Calculated properties

- MgHgZnS₃(11-20) surface [P3m1], 6.0 Å film: HSE06@PBE IP 6.62 eV
- Ga2AlInO6 [R3]: MACE-MPA-0 (machine-learned potential) isotropic shear modulus μ (Hill approximation) 82.62 GPa, isotropic Young's modulus in the Voigt–Reuss–Hill (VRH) scheme 215.9 GPa, Γ-point frequency of the computational cell's topmost phonon branch 644.2 1/cm, ΔH_mix relative to GaAlO₃ (R3c) and GaInO₃ (R3c) 19.31 meV/atom, Poisson's ratio (Hill) 0.307, longitudinal acoustic velocity (polycrystalline average) 7.014 km/s